Ca(VO)2(PO4)2 [Fdd2, #43], temperature: 600 / Boltzmann equation in the hybrid HSE06 (remark: without scattering by spins) / mean lattice thermal conductivity at 600 K by the Boltzmann equation in HSE06: 2.09 W/(m K) / lattice thermal conductivity in its worst direction at 600 K by the Boltzmann equation in HSE06: 1.83 W/(m K) / ratio of the best direction's lattice thermal conductivity to the worst's at 600 K by the Boltzmann equation in HSE06: 1.39